Simulation summary

Calculations on Be at a substitutional site (BeSi) in BC8 silicon (on 1 of 64 sublattice sites) with BEEF-vdW yield a calculated gap between the highest occupied and lowest unoccupied levels of 0.000 eV.